non-spin-polarized r2SCAN+rVV10//rev-vdW-DF2 in VASP gives the F-transfer step from adsorbed AlF2 to the Mo(321) surface, AlF2* → AlF* + F* (remark: the same calculation in rev-vdW-DF2 missed its lab check; these minima needn't be the lowest) a forward barrier from the local minimum just before the transition state of 0.051 eV and a reverse barrier from the local minimum just after the transition state of 0.079 eV.

r2SCAN+rVV10 gives the band of the twist of CH2 bonded to C and three Ru (mixed with the wag of CH2 bonded to C and three Ru; one mode per cell) at the reacting site before the step Et* + H* → C2H6 (earlier: C2H6 dissociates at a bond to H) on bare Ru(0001) (1.0 nm² cell) (remark: such values missed their lab check in r2SCAN+rVV10) a harmonic wavenumber of 1365 cm-1 and a harmonic wavenumber with D in place of H of 1015 cm-1.